First-principles data

According to r2SCAN meta-GGA, a Si-centred dangling bond with O₂Si back-bonds near the interface of SiO2 grown on Si(110) (1.4 Å into the amorphous SiO2 from interface 1, total charge 0, reaction: Si-F + H2O → Si-OH + HF) (remark: one path at one site in one model; not checked against measurements) has an energy of the initial state relative to the neutral passivated site alone and H2O in the gas of -0.42 eV.